Calculated properties

## O-vacancy defect near the interface of an amorphous SiO2 film on amorphous InGaZnO4 (model #2), 1.3 Å from interface 2 in a-InGaZnO4, coordinated by 2 In and 1 Zn
HISS results
remark: one site in one model; shallow levels aren't counted; a lower structure may be missing
energetically favored charge state with the Fermi level at the top of the valence band of amorphous InGaZnO4: 2 e
stable defect charge for the Fermi level at the bottom of the conduction band of amorphous InGaZnO4: 0.00 e

## amorphous oxide with a metal composition of In:Ga:Zn = 1:3:2, O atom (bonded to 1 In and 2 Ga; 4.00 Å from the defect) at interstitial H (charge -1; as H on metal; nearest metals In at 1.7 Å, Zn at 1.9 Å, Ga at 2.3 Å, Ga at 2.9 Å and In at 3.3 Å)
HSE06 on r2SCAN geometries results
remark: such values missed their lab check; a learned potential made the glass; usually not the lowest form at this charge
C_Q(¹⁷O): 4.98 MHz